Simulation summary

formula & space group & case & theory & specific surface energy [J m⁻²] \\
\hline
MgSnBi2 & I-42d & (110) surface & r2SCAN+rVV10 & 0.5 \\
Sb$_4$SeS$_2$ & #166 & (0001) face & r2SCAN+D4 & 0.2 \\